- Cr₂Ga₂Se₃S₃ in Cm: vdW-DF2 average volume per atom 23.2 Å^3/atom